At the r2SCAN level, NaCu5V2S8 (space group P-42m) shows a volume of 22.0 Å3/atom.
According to anisotropic Eliashberg theory in r2SCAN, cubic ScHf3N4 (space group #221) has an anisotropic Migdal–Eliashberg critical temperature T_c calculated with r²SCAN of 5.6 K.
At the r2SCAN level, monoclinic Ti2Ta2O9 (space group #12) shows a formation energy with respect to competing phases of 26 meV/atom.
According to r2SCAN, LiSrAsO4 (space group P31c) has a total (electronic + ionic) dielectric constant of 7.6.